Calculated properties

Within DFT-r2SCAN, CuNiCo4 in F-43m is found to have a volume of 11.5 Å³ per atom.